DFT results

Ti₇CuAl₆ in P2/m, No. 10, Zr-for-Ti substitution (site 2 of 4), 1 in 14 | PET-OMat-S (machine-learned potential) | substitutional energy: 0.12 eV
Bi₂InSbTe₆ in Imm2, No. 44 | DFT (PBEsol) | formation enthalpy: -0.08 eV per atom
In₄AlP₄Sb in Cm, No. 8, (11-20) face, 4.2 Å film | HLE17 | E_vac − E_VBM: 6.59 eV
ordered Si₀.₅Sn₀.₅ in C2, No. 5, (100) face, 8.5 Å film, hydrogen-capped | DFT (PBEsol) | electron affinity: 3.36 eV
AgGaOS in P2₁/c, No. 14, (001) face, 11.6 Å film | DFT (PBEsol) | E_vac − E_VBM: 6.11 eV
TiVGe in I4/mmm, No. 139, neutral Ti antisite on the Ge site, 30-atom cell, from the pure elements | hybrid DFT (HSE06) (remark: doubtful: it includes the strain energy of another functional's geometry) | energy of formation: 3.78 eV
WTi₂SiC₄ in P3m1, No. 156, (11-20) face, 6.5 Å film | DFT (r2SCAN) | E_surf: 1.98 J/m^2
Ga₅AlN₃As₃ in P31m, No. 157, (10-10) face, 16.0 Å film | GAM (remark: doubtful: it includes the strain energy of another functional's geometry) | E_surf: -0.49 J/m^2